Formula & Space group & System & Method & Remark & Result \\
\hline
KCr3S3 & Fmmm, #69 & - & r2SCAN & - & density ρ 3.16 g/cm³; ΔE vs. competing phases 115 meV atom⁻¹; crystal binding energy relative to isolated atoms 3.75 eV per atom; N(EF) 0.58 per eV per atom \\
Co7As & Fm-3m, #225 & double counting: fixed, bands: r2scan, kelvin: 600 & r²SCAN+DMFT at 600 K with a fixed double counting, paramagnetic, with an assumed rate for phonons & with mostly assumed scattering & Seebeck coefficient S at T = 600 K from dynamical mean-field theory 17 μV K⁻¹ \\
KBaBi & F-43m & (331) surface & r2SCAN & - & E_surf 0.3 J m⁻² \\
ZnTeO3 & Pnma & - & HSE06, on the structure from r²SCAN, of the electrons alone, at long wavelengths & - & HSE06 birefringence 0.165; n (HSE06) 2.155 \\